Computed values

pyrite-type RhSe2 (space group Pa-3)
functional: anisotropic Eliashberg theory in r²SCAN
superconducting temperature by anisotropic Eliashberg theory in r2SCAN, with any correction for spin-orbit coupling: 10.9 K

titanium vanadium nitride (TiVN) (space group P4/nmm, no. 129)
functional: anisotropic Eliashberg theory in r²SCAN
superconducting temperature by anisotropic Eliashberg theory in r2SCAN, with any correction for spin-orbit coupling: 2.8 K

intermetallic MgAl (space group P4/mmm, no. 123)
functional: anisotropic Eliashberg theory in r²SCAN
superconducting temperature by anisotropic Eliashberg theory in r2SCAN, with any correction for spin-orbit coupling: 0.6 K

calcium silver silicide (CaAg2Si2) (space group I4/mmm, no. 139)
functional: anisotropic Eliashberg theory in r²SCAN
superconducting temperature by anisotropic Eliashberg theory in r2SCAN, with any correction for spin-orbit coupling: 0.0 K

niobium sulfide (Nb3S2) (space group I4/mmm, no. 139)
functional: anisotropic Eliashberg theory in r²SCAN
superconducting temperature by anisotropic Eliashberg theory in r2SCAN, with any correction for spin-orbit coupling: 2.4 K

MoB (space group I41/amd)
functional: anisotropic Eliashberg theory in r²SCAN
superconducting temperature by anisotropic Eliashberg theory in r2SCAN, with any correction for spin-orbit coupling: 0.7 K

Ti4ON (space group Fdd2, no. 43), spin-orbit: if heavy
functional: anisotropic Eliashberg theory in r²SCAN
superconducting temperature by anisotropic Eliashberg theory in r2SCAN, with any correction for spin-orbit coupling: 0.7 K

intermetallic Mg6RhAg5 (space group Immm, no. 71)
functional: anisotropic Eliashberg theory in r²SCAN
superconducting temperature by anisotropic Eliashberg theory in r2SCAN, with any correction for spin-orbit coupling: 0.0 K

Y5S4Br (space group I4/m)
functional: anisotropic Eliashberg theory in r²SCAN
superconducting temperature by anisotropic Eliashberg theory in r2SCAN, with any correction for spin-orbit coupling: 7.2 K

titanium aluminum carbide (Ti3AlC4) (space group Pm-3m, no. 221)
functional: anisotropic Eliashberg theory in r²SCAN
superconducting temperature by anisotropic Eliashberg theory in r2SCAN, with any correction for spin-orbit coupling: 1.1 K

intermetallic LaCu2Ga5 (space group Immm, no. 71)
functional: anisotropic Eliashberg theory in r²SCAN
superconducting temperature by anisotropic Eliashberg theory in r2SCAN, with any correction for spin-orbit coupling: 0.5 K

intermetallic SrMg3Ga (space group P21/m, no. 11)
functional: anisotropic Eliashberg theory in r²SCAN
superconducting temperature by anisotropic Eliashberg theory in r2SCAN, with any correction for spin-orbit coupling: 0.0 K

vanadium nitride (V8N) (space group P42/mnm, no. 136)
functional: anisotropic Eliashberg theory in r²SCAN
superconducting temperature by anisotropic Eliashberg theory in r2SCAN, with any correction for spin-orbit coupling: 4.7 K

Cu3AsSe4 (space group I-42m)
functional: anisotropic Eliashberg theory in r²SCAN
superconducting temperature by anisotropic Eliashberg theory in r2SCAN, with any correction for spin-orbit coupling: 0.0 K

zirconium niobium carbide (Zr3NbC4) (space group R-3m, no. 166)
functional: anisotropic Eliashberg theory in r²SCAN
superconducting temperature by anisotropic Eliashberg theory in r2SCAN, with any correction for spin-orbit coupling: 5.5 K

intermetallic Ru3Rh5 (space group Pmm2, no. 25)
functional: anisotropic Eliashberg theory in r²SCAN
superconducting temperature by anisotropic Eliashberg theory in r2SCAN, with any correction for spin-orbit coupling: 1.7 K

yttrium magnesium nitride (Y3MgN) (space group Pm-3m, no. 221)
functional: anisotropic Eliashberg theory in r²SCAN
superconducting temperature by anisotropic Eliashberg theory in r2SCAN, with any correction for spin-orbit coupling: 0.0 K

Ti6C4As (space group Cmcm, no. 63)
functional: anisotropic Eliashberg theory in r²SCAN
superconducting temperature by anisotropic Eliashberg theory in r2SCAN, with any correction for spin-orbit coupling: 0.0 K

Mo2Si (space group Fddd)
functional: anisotropic Eliashberg theory in r²SCAN
superconducting temperature by anisotropic Eliashberg theory in r2SCAN, with any correction for spin-orbit coupling: 0.5 K

Nb4CoSi (space group P4/mcc)
functional: anisotropic Eliashberg theory in r²SCAN
superconducting temperature by anisotropic Eliashberg theory in r2SCAN, with any correction for spin-orbit coupling: 6.7 K

barium cadmium germanide (BaCd4Ge2) (space group P42/mnm, no. 136), spin-orbit: if heavy
functional: anisotropic Eliashberg theory in r²SCAN
superconducting temperature by anisotropic Eliashberg theory in r2SCAN, with any correction for spin-orbit coupling: 3.4 K

ordered Zr0.5Ti0.5N (space group P4/mmm, no. 123)
functional: anisotropic Eliashberg theory in r²SCAN
superconducting temperature by anisotropic Eliashberg theory in r2SCAN, with any correction for spin-orbit coupling: 17.9 K

Sc4SiS2 (space group Cmc21, no. 36)
functional: anisotropic Eliashberg theory in r²SCAN
superconducting temperature by anisotropic Eliashberg theory in r2SCAN, with any correction for spin-orbit coupling: 0.3 K

gallium titanium oxide (Ga2Ti7O6) (space group C2/m, no. 12)
functional: anisotropic Eliashberg theory in r²SCAN
superconducting temperature by anisotropic Eliashberg theory in r2SCAN, with any correction for spin-orbit coupling: 0.3 K

intermetallic SrPdIn2 (space group Cmcm, no. 63)
functional: anisotropic Eliashberg theory in r²SCAN
superconducting temperature by anisotropic Eliashberg theory in r2SCAN, with any correction for spin-orbit coupling: 0.0 K

intermetallic CaPdIn4 (space group Pmma, no. 51), spin-orbit: if heavy
functional: anisotropic Eliashberg theory in r²SCAN
superconducting temperature by anisotropic Eliashberg theory in r2SCAN, with any correction for spin-orbit coupling: 0.2 K

D023 zirconium trialuminide
functional: anisotropic Eliashberg theory in r²SCAN
superconducting temperature by anisotropic Eliashberg theory in r2SCAN, with any correction for spin-orbit coupling: 0.0 K

Ti4Ga5 (space group I4/mmm)
functional: anisotropic Eliashberg theory in r²SCAN
superconducting temperature by anisotropic Eliashberg theory in r2SCAN, with any correction for spin-orbit coupling: 2.2 K

B2 AgY
functional: anisotropic Eliashberg theory in r²SCAN
superconducting temperature by anisotropic Eliashberg theory in r2SCAN, with any correction for spin-orbit coupling: 0.0 K

intermetallic NbPd7 (space group C2/m, no. 12), spin-orbit: if heavy
functional: anisotropic Eliashberg theory in r²SCAN
superconducting temperature by anisotropic Eliashberg theory in r2SCAN, with any correction for spin-orbit coupling: 0.0 K

Mg6Rh5Cu (space group Immm)
functional: anisotropic Eliashberg theory in r²SCAN
superconducting temperature by anisotropic Eliashberg theory in r2SCAN, with any correction for spin-orbit coupling: 0.0 K

Ti6ON2 (space group Pnnm, no. 58), spin-orbit: if heavy
functional: anisotropic Eliashberg theory in r²SCAN
superconducting temperature by anisotropic Eliashberg theory in r2SCAN, with any correction for spin-orbit coupling: 0.0 K